Computed values

formula  case  functional  remark  result
borophosphosilicate glass with three B and two P to 14 Si (modelled as Si28B6P4O75)  reaction B-O + H2S → B-SH + H-O of one molecule with one B-O bond, at one 1.36 Å bond picked for a low product, with the attacked B bonded to 3 O, and the leaving O to 1 B and 1 Si at an angle of 149° to the bond, in the product  r2SCAN+rVV10  the glass is a bond-switching model; other bonds change too  Bader effective charge of the B being attacked 2.21 e; partial charge (Bader) on the leaving O -1.48 e; atoms-in-molecules (AIM) net charge of the molecule's sulfur -0.54 e; partial charge (Bader) on the transferred H 0.66 e
non-crystalline SiBCN with 8 atom % H (represented by Si28B24N54C8H10)  reaction B-N + CH3OH → B-OCH3 + H-N of one molecule with one B-N bond, at one 1.43 Å bond picked as typical, with the attacked B bonded to 2 N and 1 C, and the leaving N to 2 B and 1 Si at angles of 107° and 120° to the bond, with the molecule beside it, before it reacts  r2SCAN+rVV10  the glass is a bond-switching model  Bader effective charge of the B being attacked 2.12 e; partial charge (Bader) on the leaving N -2.24 e; atoms-in-molecules (AIM) net charge of the molecule's oxygen -1.18 e; partial charge (Bader) on the transferred H 0.61 e